Calculated properties

Task: estimate the rev-vdW-DF2 result for a 5-layer stack of BN in Ab Ca Ab Bc Cb stacking (sites lettered from the bottom, anions in capitals) (remark: not checked against measurements).
Answer: vacuum-aligned VBM (upper-side vacuum) -5.806 eV and E_CBM − E_vac (top side) -1.746 eV

Task: estimate the r²SCAN+rVV10 result for a WS₂ monolayer on a polar single-layer CuInP₂Se₆ substrate (2×2 WS₂ on the Cu side of a 1×1 polar layer strained to match, P toward WS₂) (remark: not checked against measurements).
Answer: valence band maximum relative to the vacuum above (at Γ in the supercell's folded zone) -5.594 eV, share of the VBM partial charge density in layer 1 from the bottom 100 %, share of the VBM partial charge density in layer 2 from the bottom 0.00 %, CBM energy vs. upper vacuum level (supercell Γ point) -4.025 eV, proportion of the conduction-band-edge state localised in layer 1 from the bottom 97 % and proportion of the conduction-band-edge state localised in layer 2 from the bottom 3 %

Task: estimate the LDA result for a vertical heterostructure of two MoSe₂ layers beneath one WSe₂ layer, arranged AbA BaB AcA from the bottom up (sites labeled bottom to top, uppercase for anions and lowercase for cations, strained to the same lattice parameter) (remark: not checked against measurements).
Answer: vacuum-aligned VBM (upper-side vacuum) -5.225 eV and E_CBM − E_vac (top side) -4.290 eV

Q: What does LDA give for AbA-BcB-CbC-stacked 3-layer MoS₂ (sites labeled bottom to top, uppercase for anions and lowercase for cations) (remark: not checked against measurements)?
A: The vacuum-aligned VBM (upper-side vacuum) is -5.517 eV and the E_CBM − E_vac (top side) is -4.567 eV.

Q: What does rev-vdW-DF2 give for a bilayer of α-In2Se3-type In2S3 (fourfold side up) on α-In2Se3-type In2S3 (fourfold side down) in AbBcA CaBbC stacking (sites labeled bottom to top, uppercase for anions and lowercase for cations) (remark: not checked against measurements)?
A: The vacuum-aligned VBM (upper-side vacuum) is -5.668 eV and the E_CBM − E_vac (top side) is -4.752 eV.

Task: estimate the HSE06 on r²SCAN+rVV10 geometries result for a parallel bilayer of WSe2 in AbA BcB stacking (under a vertical pressure of 1 GPa, sites lettered from the bottom, anions in capitals) (remark: not checked against measurements).
Answer: valence band maximum at the Γ point with respect to the top-surface vacuum level -5.360 eV, share of the VBM partial charge density in layer 1 from the bottom 47 %, share of the VBM partial charge density in layer 2 from the bottom 53 %, K-point conduction-band minimum (CBM) measured from the upper-surface vacuum level -3.533 eV, proportion of the conduction-band-edge state localised in layer 1 from the bottom 100 % and proportion of the conduction-band-edge state localised in layer 2 from the bottom 0.00 %

Task: estimate the LDA result for a 5-layer stack of WS2 in AbA BcB CbC AcA CaC stacking (sites labeled bottom to top, uppercase for anions and lowercase for cations) (remark: not checked against measurements).
Answer: vacuum-aligned VBM (upper-side vacuum) -5.231 eV and E_CBM − E_vac (top side) -4.296 eV

Task: estimate the rev-vdW-DF2 result for bilayer α-In₂Se₃ with AbBcA BaCcB stacking (tetrahedral sides facing away from each other) (2 GPa pressure applied perpendicular to the layers, first letter is the lowest site, anion sites in capitals) (remark: not checked against measurements; a layer's own planes slip at some shifts, so it may keep its form only by symmetry).
Answer: vacuum-aligned VBM (upper-side vacuum) -5.061 eV and E_CBM − E_vac (top side) -4.743 eV

Task: estimate the r²SCAN+rVV10 result for a bilayer of H-WSTe (Te-W-S from the bottom) on WSe2 in AbA BcB stacking (sites labeled bottom to top, uppercase for anions and lowercase for cations, strained to the same lattice parameter) (remark: not checked against measurements).
Answer: valence band maximum at the Γ point with respect to the top-surface vacuum level -5.954 eV, share of the VBM partial charge density in layer 1 from the bottom 2 %, share of the VBM partial charge density in layer 2 from the bottom 98 %, K-point conduction-band minimum (CBM) measured from the upper-surface vacuum level -5.186 eV, proportion of the conduction-band-edge state localised in layer 1 from the bottom 100 % and proportion of the conduction-band-edge state localised in layer 2 from the bottom 0.00 %

Q: What does LDA give for a parallel-stacked WS₂-on-MoS₂ heterobilayer in the AbA CaC configuration (sites labeled bottom to top, uppercase for anions and lowercase for cations, strained to the same lattice parameter) (remark: not checked against measurements)?
A: The vacuum-aligned VBM (upper-side vacuum) is -5.486 eV and the E_CBM − E_vac (top side) is -4.234 eV.

Task: estimate the LDA result for a 4-layer stack of InSe in AbbA CaaC BccB CbbC stacking (sites labeled bottom to top, uppercase for anions and lowercase for cations) (remark: not checked against measurements).
Answer: vacuum-aligned VBM (upper-side vacuum) -5.547 eV and E_CBM − E_vac (top side) -4.858 eV

Q: What does optB86b-vdW give for an antiparallel bilayer of PtSe2 on HfS2 in AbC AcB stacking (sites lettered from the bottom, anions in capitals, strained to a common lattice) (remark: not checked against measurements)?
A: The vacuum-aligned VBM (upper-side vacuum) is -5.705 eV and the E_CBM − E_vac (top side) is -5.275 eV.

Q: What does HSE06 on r²SCAN+rVV10 geometries give for MoSSe on WSe₂ (bilayer, AbA CbC, Se-Mo-S bottom to top) (sites labeled bottom to top, uppercase for anions and lowercase for cations, strained to the same lattice parameter) (remark: not checked against measurements)?
A: The E_VBM(K) − E_vac (top side) is -6.232 eV, the share of the VBM partial charge density in layer 1 from the bottom is 100 %, the share of the VBM partial charge density in layer 2 from the bottom is 0.00 %, the K-point conduction-band minimum (CBM) measured from the upper-surface vacuum level is -4.590 eV, the proportion of the conduction-band-edge state localised in layer 1 from the bottom is 0.00 % and the proportion of the conduction-band-edge state localised in layer 2 from the bottom is 100 %.

Q: What does PBEsol give for an α-In₂Se₃-structured Ga₂Se₃ single layer (-4% in-plane biaxial strain, relaxed starting from a polar phase, metal coordination number 4 in the lower sublayer and 6 in the upper) (remark: not checked against measurements)?
A: The vacuum-aligned VBM (upper-side vacuum) is -5.619 eV and the E_CBM − E_vac (top side) is -4.765 eV.

Task: estimate the LDA result for an SnS-type monolayer of GeS (at +4% strain along the zigzag axis with the other axis held, relaxed from a polar start) (remark: not checked against measurements).
Answer: vacuum-aligned VBM (upper-side vacuum) -5.061 eV and E_CBM − E_vac (top side) -3.666 eV

Q: What does optB86b-vdW give for the InSe(1L)/Al₂Te₃(1L) stack (polar Al₂Te₃, α-In₂Se₃ prototype) (1×1/1×1 stack, matching strain applied to the polar layer, its 6-fold side facing InSe and its polarization P pointing away) (remark: not checked against measurements)?
A: The vacuum-aligned VBM (upper-side vacuum) is -5.600 eV and the E_CBM − E_vac (top side) is -4.807 eV.